DFT results

At the r²SCAN+rVV10 level, the Mo$_{2}$N(001)/OsAs$_{2}$(101) interface (remark: this method failed a lab check: work of separation) shows a work of separation per unit area of 2.96 J m⁻².